HfZr₂N in #36 by PBEsol+SOC → root-mean-square Fermi velocity 0.25 ×10⁶ m/s, electron–phonon coupling-weighted log-average phonon energy ħω_log 20 meV, Allen–Dynes root-mean-square phonon frequency ω_2 28 meV, λ⟨ω²⟩ 280 meV², median phonon energy weighted by α²F(ω)/ω 19 meV, maximum phonon energy 67 meV
BaAuZn2Ge in I4mm by PBEsol+SOC → root-mean-square Fermi velocity 0.73 ×10⁶ m/s, electron–phonon coupling-weighted log-average phonon energy ħω_log 9.6 meV, Allen–Dynes root-mean-square phonon frequency ω_2 12 meV, λ⟨ω²⟩ 64 meV², median phonon energy weighted by α²F(ω)/ω 9.7 meV, maximum phonon energy 24 meV
Tm2Ni2Sn in P4/mbm by r²SCAN → root-mean-square Fermi velocity 0.49 ×10⁶ m/s, electron–phonon coupling-weighted log-average phonon energy ħω_log 12 meV, Allen–Dynes root-mean-square phonon frequency ω_2 14 meV, λ⟨ω²⟩ 72 meV², median phonon energy weighted by α²F(ω)/ω 12 meV, maximum phonon energy 24 meV
Zr₃ZnC in #63 by r²SCAN → root-mean-square Fermi velocity 0.33 ×10⁶ m/s, electron–phonon coupling-weighted log-average phonon energy ħω_log 16 meV, Allen–Dynes root-mean-square phonon frequency ω_2 22 meV, λ⟨ω²⟩ 240 meV², median phonon energy weighted by α²F(ω)/ω 16 meV, maximum phonon energy 69 meV
TaPt2 in Cmcm by PBEsol+SOC → root-mean-square Fermi velocity 0.50 ×10⁶ m/s, electron–phonon coupling-weighted log-average phonon energy ħω_log 9.5 meV, Allen–Dynes root-mean-square phonon frequency ω_2 12 meV, λ⟨ω²⟩ 56 meV², median phonon energy weighted by α²F(ω)/ω 11 meV, maximum phonon energy 24 meV
Ag4Zn5 in I4/mmm by r²SCAN → root-mean-square Fermi velocity 1.38 ×10⁶ m/s, electron–phonon coupling-weighted log-average phonon energy ħω_log 10 meV, Allen–Dynes root-mean-square phonon frequency ω_2 13 meV, λ⟨ω²⟩ 65 meV², median phonon energy weighted by α²F(ω)/ω 11 meV, maximum phonon energy 24 meV
SrIrGe3 in I4mm by PBEsol+SOC → root-mean-square Fermi velocity 0.59 ×10⁶ m/s, electron–phonon coupling-weighted log-average phonon energy ħω_log 14 meV, Allen–Dynes root-mean-square phonon frequency ω_2 16 meV, λ⟨ω²⟩ 110 meV², median phonon energy weighted by α²F(ω)/ω 14 meV, maximum phonon energy 32 meV
La₃Te₂S in #164 by r²SCAN → root-mean-square Fermi velocity 0.49 ×10⁶ m/s, electron–phonon coupling-weighted log-average phonon energy ħω_log 10 meV, Allen–Dynes root-mean-square phonon frequency ω_2 13 meV, λ⟨ω²⟩ 71 meV², median phonon energy weighted by α²F(ω)/ω 10 meV, maximum phonon energy 30 meV
Zr₃Cu₄Si₄ in #71 by r²SCAN → root-mean-square Fermi velocity 0.40 ×10⁶ m/s, electron–phonon coupling-weighted log-average phonon energy ħω_log 16 meV, Allen–Dynes root-mean-square phonon frequency ω_2 22 meV, λ⟨ω²⟩ 230 meV², median phonon energy weighted by α²F(ω)/ω 17 meV, maximum phonon energy 50 meV
SrSnP in #129 by PBEsol+SOC → root-mean-square Fermi velocity 0.80 ×10⁶ m/s, electron–phonon coupling-weighted log-average phonon energy ħω_log 9.4 meV, Allen–Dynes root-mean-square phonon frequency ω_2 13 meV, λ⟨ω²⟩ 77 meV², median phonon energy weighted by α²F(ω)/ω 8.9 meV, maximum phonon energy 46 meV
NdPt5 in P6/mmm by r²SCAN → root-mean-square Fermi velocity 0.55 ×10⁶ m/s, electron–phonon coupling-weighted log-average phonon energy ħω_log 8.9 meV, Allen–Dynes root-mean-square phonon frequency ω_2 11 meV, λ⟨ω²⟩ 65 meV², median phonon energy weighted by α²F(ω)/ω 8.7 meV, maximum phonon energy 30 meV
AgZnAl₂ in #166 by r²SCAN → root-mean-square Fermi velocity 1.15 ×10⁶ m/s, electron–phonon coupling-weighted log-average phonon energy ħω_log 16 meV, Allen–Dynes root-mean-square phonon frequency ω_2 22 meV, λ⟨ω²⟩ 190 meV², median phonon energy weighted by α²F(ω)/ω 17 meV, maximum phonon energy 37 meV
Ag₃BiSe₄ in #121 by r²SCAN → root-mean-square Fermi velocity 0.33 ×10⁶ m/s, electron–phonon coupling-weighted log-average phonon energy ħω_log 5.7 meV, Allen–Dynes root-mean-square phonon frequency ω_2 9.6 meV, λ⟨ω²⟩ 50 meV², median phonon energy weighted by α²F(ω)/ω 4.5 meV, maximum phonon energy 21 meV
famatinite Cu3SbS4 in I-42m by PBEsol+SOC → root-mean-square Fermi velocity 0.32 ×10⁶ m/s, density of states at the Fermi level for both spins 0.24 per eV per atom, λ 0.25, λ_tr 0.26, phonon energy ħω where cumulative λ_tr(ω) reaches λ_tr/2 12 meV, median phonon energy weighted by contribution to the resistivity at 77 K 9.8 meV
NiBi₂ in #12 by r²SCAN → root-mean-square Fermi velocity 0.59 ×10⁶ m/s, electron–phonon coupling-weighted log-average phonon energy ħω_log 8.0 meV, Allen–Dynes root-mean-square phonon frequency ω_2 10 meV, λ⟨ω²⟩ 55 meV², median phonon energy weighted by α²F(ω)/ω 7.9 meV, maximum phonon energy 26 meV
LaIr₂ in #227 by PBEsol+SOC → root-mean-square Fermi velocity 0.24 ×10⁶ m/s, electron–phonon coupling-weighted log-average phonon energy ħω_log 11 meV, Allen–Dynes root-mean-square phonon frequency ω_2 12 meV, λ⟨ω²⟩ 72 meV², median phonon energy weighted by α²F(ω)/ω 10 meV, maximum phonon energy 25 meV
Pt₅AgSi in #123 by r²SCAN → root-mean-square Fermi velocity 0.56 ×10⁶ m/s, electron–phonon coupling-weighted log-average phonon energy ħω_log 11 meV, Allen–Dynes root-mean-square phonon frequency ω_2 14 meV, λ⟨ω²⟩ 84 meV², median phonon energy weighted by α²F(ω)/ω 10 meV, maximum phonon energy 47 meV
Rh3Te8 in R-3 by PBEsol+SOC → root-mean-square Fermi velocity 0.40 ×10⁶ m/s, electron–phonon coupling-weighted log-average phonon energy ħω_log 13 meV, Allen–Dynes root-mean-square phonon frequency ω_2 15 meV, λ⟨ω²⟩ 91 meV², median phonon energy weighted by α²F(ω)/ω 13 meV, maximum phonon energy 27 meV
ScRh₃ in #221 by r²SCAN → root-mean-square Fermi velocity 0.46 ×10⁶ m/s, electron–phonon coupling-weighted log-average phonon energy ħω_log 18 meV, Allen–Dynes root-mean-square phonon frequency ω_2 19 meV, λ⟨ω²⟩ 160 meV², median phonon energy weighted by α²F(ω)/ω 18 meV, maximum phonon energy 30 meV
Ir₄SiP in #123 by PBEsol+SOC → root-mean-square Fermi velocity 0.68 ×10⁶ m/s, electron–phonon coupling-weighted log-average phonon energy ħω_log 17 meV, Allen–Dynes root-mean-square phonon frequency ω_2 23 meV, λ⟨ω²⟩ 210 meV², median phonon energy weighted by α²F(ω)/ω 17 meV, maximum phonon energy 51 meV
V6C5 in P3112 by GGA-PBEsol → root-mean-square Fermi velocity 0.18 ×10⁶ m/s, electron–phonon coupling-weighted log-average phonon energy ħω_log 42 meV, Allen–Dynes root-mean-square phonon frequency ω_2 52 meV, λ⟨ω²⟩ 910 meV², median phonon energy weighted by α²F(ω)/ω 38 meV, maximum phonon energy 100 meV
SmPdTl in P-62m by r²SCAN → root-mean-square Fermi velocity 0.41 ×10⁶ m/s, electron–phonon coupling-weighted log-average phonon energy ħω_log 8.7 meV, Allen–Dynes root-mean-square phonon frequency ω_2 10 meV, λ⟨ω²⟩ 52 meV², median phonon energy weighted by α²F(ω)/ω 9.1 meV, maximum phonon energy 19 meV
CrB-type ThCo by PBEsol+SOC → root-mean-square Fermi velocity 0.52 ×10⁶ m/s, electron–phonon coupling-weighted log-average phonon energy ħω_log 10 meV, Allen–Dynes root-mean-square phonon frequency ω_2 13 meV, λ⟨ω²⟩ 66 meV², median phonon energy weighted by α²F(ω)/ω 11 meV, maximum phonon energy 23 meV
BaSi in #63 by r²SCAN → root-mean-square Fermi velocity 0.36 ×10⁶ m/s, density of states at the Fermi level for both spins 0.26 per eV per atom, λ 0.16, λ_tr 0.19, phonon energy ħω where cumulative λ_tr(ω) reaches λ_tr/2 20 meV, median phonon energy weighted by contribution to the resistivity at 77 K 11 meV